Computed values

the reaction SiClI3* → SiClI2* + I* on Si-terminated Mo5Si3(110) | optB88-vdW//rev-vdW-DF2 (remark: the same calculation in rev-vdW-DF2 missed its lab check) | Ea from the adsorbed reactant 1.17 eV | TS energy vs. gas-phase reactant -1.30 eV
reaction Al(Me-amd)(CH3)2* → Al(Me-amd)(CH3)* + CH3* on Al-terminated Ni2Al3(10-11), Me-amd: N,N'-dimethylacetamidinate | RPBE//rev-vdW-DF2 | Ea from the adsorbed reactant 0.49 eV | TS energy vs. gas-phase reactant -0.02 eV
reaction Ni(acac)2* → Ni(acac)* + acac* on Al/Ni-terminated NiAl(110) precovered with 3.0 C2H5 per nm², 1.64 nm² cell, acac: acetylacetonate | rev-vdW-DF2 (remark: this method missed its lab check on clean surfaces' barriers; the path may rise further; only an estimate, as no saddle converged) | Ea from the adsorbed reactant 0.37 eV | TS energy vs. gas-phase reactant -1.51 eV
H2O* → OH* + H* step on ruthenium(0001) carrying 1.9 preadsorbed 1,3-cyclohexadiene (chd) molecules per nm², 1.59 nm² cell, chd: 1,3-cyclohexadiene | rev-vdW-DF2 (remark: this method missed its lab check on clean surfaces' barriers) | Ea from the adsorbed reactant 0.60 eV | reverse barrier height, Eb,rev, from products at infinite separation on the surface 1.21 eV
elementary step CCC* → C2* + C* on the Al/Cu-terminated (101) surface of θ-CuAl2 | optB88-vdW//rev-vdW-DF2 (remark: the same calculation in rev-vdW-DF2 missed its lab check; the surface itself rearranges) | Ea from the adsorbed reactant 1.48 eV
the reaction Al(CH3CH(CH2)CH3)3I* → Al(CH3CH(CH2)CH3)3* + I* on Al-terminated D023-ZrAl3(110) | r2SCAN+rVV10//rev-vdW-DF2 (remark: the same calculation in rev-vdW-DF2 missed its lab check; an adsorbate has partly split; a reactant or product has no intact minimum) | Ea from the adsorbed reactant 0.63 eV
decomposition of SiHBr3* into SiHBr2* and Br* over the Mo/Si-terminated (110) facet of MoSi2 in its tetragonal phase | RPBE//rev-vdW-DF2 (remark: it probably has a faster way to split; the saddle is mainly another motion than the bond's breaking; further bonds break past the saddle) | Ea from the adsorbed reactant 0.34 eV | TS energy vs. gas-phase reactant -0.58 eV
splitting of surface-bound Al(CH3)2Cl into adsorbed Al(CH3)2 and one chlorine adatom on the aluminum-terminated (100) face of RuAl precovered with 13.0 fluorine atoms per square nanometer, A = 1.07 nm² | r2SCAN+rVV10//rev-vdW-DF2 (remark: the same calculation in rev-vdW-DF2 missed its lab check on clean surfaces' barriers; the surface itself rearranges; the layer rearranges into a higher form than its reference, and a lower one may exist; an adsorbed state may be short-lived) | Ea from the adsorbed reactant 0.47 eV
dissociation of adsorbed C2H4 into 2 adsorbed CH2 on the Hf/N-terminated HfN(100) surface | r2SCAN+rVV10//rev-vdW-DF2 (remark: the same calculation in rev-vdW-DF2 missed its lab check) | Ea from the adsorbed reactant 1.66 eV | TS energy vs. gas-phase reactant 0.20 eV
dissociation of adsorbed CH3CH2I into adsorbed CH2CH2I and H on F-precovered Mo(110) (10.7 F atoms per nm²), A = 1.12 nm² | RPBE//rev-vdW-DF2 (remark: the layer has a lower arrangement that the search missed; the barrier may be too high, as the path starts above the reactants' lowest state; the layer rearranges into a higher form than its reference, and a lower one may exist) | Ea from the adsorbed reactant 1.33 eV
the reaction Zn(C2H5)2* → Zn(C2H5)* + C2H5* on W(110) | RPBE//rev-vdW-DF2 (remark: it probably has a faster way to split; the top lies below the separated reactants or products) | Ea from the adsorbed reactant -0.01 eV | TS energy vs. gas-phase reactant -0.58 eV
reaction CH3* → CH2* + H* on Si-terminated C54-TiSi2(111) precovered with 10.3 CH3 per nm², A = 1.36 nm² | optB88-vdW//rev-vdW-DF2 (remark: the same calculation in rev-vdW-DF2 missed its lab check on clean surfaces' barriers; the surface itself rearranges; the layer rearranges into a lower form than its reference; the layer has a lower arrangement that the search missed; counts from the reactant's rearranged layer; may include a further rebuilding of the surface) | Ea from the adsorbed reactant 0.95 eV
the reaction HCl* → Cl* + H* on Si-terminated NbSi2(10-12) precovered with 13.7 F per nm², 1.53 nm² cell | r2SCAN+rVV10//rev-vdW-DF2 (remark: the same calculation in rev-vdW-DF2 missed its lab check on clean surfaces' barriers; the surface itself rearranges; the layer rearranges into a higher form than its reference, and a lower one may exist; may include a further rebuilding of the surface) | Ea from the adsorbed reactant 0.37 eV | reverse barrier height, Eb,rev, from products at infinite separation on the surface 1.61 eV
dissociation of adsorbed CHF2 into adsorbed CF2 and H on Rh(100) | RPBE//rev-vdW-DF2 | Ea from the adsorbed reactant 0.30 eV
splitting of surface-bound SiHI2 into adsorbed SiI2 and one hydrogen adatom on the silicon-terminated (110) face of Mo3Si precovered with 4.4 chlorine atoms per square nanometer, A = 1.35 nm² | rev-vdW-DF2 (remark: this method missed its lab check on clean surfaces' barriers; the layer rearranges into a higher form than its reference, and a lower one may exist) | Ea from the adsorbed reactant 0.37 eV
the reaction cyclo[C(CH3)(SiH2)CHCHCHCH]* → (MeCp)* + SiH2* on Si-terminated HfSi(210) (axes b < c < a) | optB88-vdW//rev-vdW-DF2 (remark: the same calculation in rev-vdW-DF2 missed its lab check) | Ea from the adsorbed reactant 0.25 eV
elementary step CH3CH2OH(ad) → CH3CHOH(ad) + H(ad) on acac-modified Ir(111) (ligand density 3.1 nm⁻²), 1.61 nm² cell, acac: acetylacetonate | RPBE//rev-vdW-DF2 (remark: the layer has a lower arrangement that the search missed; the search may have missed a lower arrangement of the layer; the reactant is unbound in this method, so this means little) | Ea from the adsorbed reactant 1.03 eV
splitting of surface-bound SiH2I2 into adsorbed SiHI2 and one hydrogen adatom on the silicon-terminated (10-12) face of TaSi2 precovered with 9.2 chlorine atoms per square nanometer, A = 1.53 nm² | RPBE//rev-vdW-DF2 (remark: the surface itself rearranges; the layer rearranges into a lower form than its reference; it may split as it lands; the layer has a lower arrangement that the search missed; counts from the reactant's rearranged layer; the top may be too high, as its layer is in a higher form than the reactant's; may include a further rebuilding of the surface; the layer is metastable; the reactant is unbound in this method, so this means little) | Ea from the adsorbed reactant 3.06 eV
Si3H8* → SiH3SiHSiH3* + H* on the Ni-terminated (100) surface of δ-Ni2Si (b < a < c setting) with 2.9 PF3/nm² preadsorbed, A = 1.05 nm² | r2SCAN+rVV10//rev-vdW-DF2 (remark: the same calculation in rev-vdW-DF2 missed its lab check on clean surfaces' barriers; the layer rearranges into a higher form than its reference, and a lower one may exist; an adsorbate has partly split; it may split as it lands) | Ea from the adsorbed reactant 0.07 eV
the reaction Co(CH2CHCH2)(CO)3* → Co(CO)3* + CH2CHCH2* on Co/Si-terminated CoSi(100) precovered with 2.6 N(CH3)2 per nm², 1.56 nm² cell | rev-vdW-DF2 (remark: this method missed its lab check on clean surfaces' barriers; an adsorbed state may be short-lived; the path may rise further; only an estimate, as no saddle converged; further bonds break past the saddle) | Ea from the adsorbed reactant 0.55 eV
step in which adsorbed cyclo[CH2CHCHCHCHCHCHCH] gives up H to the Al/Cu-terminated η2-CuAl(001) surface (axes b < c < a), leaving cyclo[CHCHCHCHCHCHCHCH]* | rev-vdW-DF2 (remark: this method missed its lab check) | Ea from the adsorbed reactant 0.90 eV
reaction Ni(iPr-amd)2* → Ni(iPr-amd)* + iPr-amd* on Ni/Si-terminated NiSi(111) precovered with 1.3 N(CH3)2 per nm², 1.54 nm² cell, iPr-amd: N,N'-diisopropylacetamidinate | optB88-vdW//rev-vdW-DF2 (remark: the same calculation in rev-vdW-DF2 missed its lab check on clean surfaces' barriers; the layer rearranges into a higher form than its reference, and a lower one may exist; the surface itself rearranges; DFT didn't follow the whole path) | Ea from the adsorbed reactant 0.58 eV
reaction Mo(cyclo[CCHCHCHCH])(Cp)* → Mo(Cp)* + cyclo[CCHCHCHCH]* on Mo/N-terminated β-Mo2N(001) | rev-vdW-DF2 (remark: this method missed its lab check; an adsorbate's ring lies on the surface, and has nearly left its metal; the saddle has no imaginary mode on a rigid slab; the barrier may be too low, as DFT didn't follow the whole path; the barrier may be far too high, as the path may not begin at the reactant's lowest pose) | Ea from the adsorbed reactant 1.31 eV
dissociation of adsorbed AlI3 into AlI2* and I* on Al-terminated Al3Ti(110) bearing 3.6 CH3CH(CH3)O per nm², A = 1.4 nm² | optB88-vdW//rev-vdW-DF2 (remark: the same calculation in rev-vdW-DF2 missed its lab check on clean surfaces' barriers; the layer rearranges into a higher form than its reference, and a lower one may exist; an adsorbed state may be short-lived; it may split as it lands; the saddle has no imaginary mode on a rigid slab) | Ea from the adsorbed reactant 0.06 eV